Computed values

According to r²SCAN+SOC, the CaGa3Al(100) surface in I4mm, tetragonal (13.0 Å film) has an E_vac − EF of 3.9 eV.

According to GGA-PBEsol, V6FeIr in Pm-3, cubic has a mean atomic volume of 13 Å³ per atom.

According to GGA-PBEsol, Nb substituting for Se in Gd5Se2O10Br3 in C2/m (1 in 4) has a unit-cell parameter a of 12.26 Å, a b-axis lattice constant of 5.473 Å, a lattice parameter c of 10.13 Å, an average bond length at the dopant site (3 nearest neighbors) of 1.908 Å and a change in average atomic volume of 0.853 %.

At the r²SCAN level, the Ti3Pd2(101) surface in P4/mmm, tetragonal (8.4 Å film) (remark: doubtful: it includes the strain energy of another functional's geometry) shows a specific surface energy of 2.0 J/m2.

At the PET-OMAD-S (machine-learned potential) level, Ga3Al2N2As3 in R3m, rhombohedral (remark: without LO-TO splitting) shows a highest phonon wavenumber at q = 0 (without LO–TO splitting) of 606 cm^-1.

At the GGA-PBEsol level, the (100) surface of Ni5O8 in C2/m (4.5 Å film) (remark: not the ground state) shows a net magnetization of 0.3 Bohr magnetons per atom.

According to HSE, a Sn_In center (site 1 of 7) in In7P5Sb2 in P1, triclinic (1 in 14) has a calculated width of the largest electronic gap close to EF of 0.326 eV and a calculated energy gap between occupied and unoccupied states of 0.000 eV.

According to PBEsol+D3(BJ), BaZnAl2 in R-3m, rhombohedral has a density of states N(E) averaged over approximately EF ± 0.2 eV of 0.625 states/eV per atom and a mean magnitude of the group velocity on the Fermi surface of 4.809 10⁵ m/s.